Computed values

With PBE+D3(BJ), we obtain for a neutral S vacancy (site 5 of 7) in Mo4S7Se [Pm] (24-atom cell, from the pure elements) an energy of formation of 3.38 eV.